Computed values

* BeZn3TeS3 (R3m): PBEsol ε∞ (isotropic average) 6.677, isotropically averaged refractive index n(λ → ∞) 2.584
* AuGa2 (I4/mmm), Cd substituting for Ga, under -1% of biaxial strain in the (001) plane, 1 in 16: PBEsol DOS near EF (about ±0.4 eV) 0.310 states/eV per atom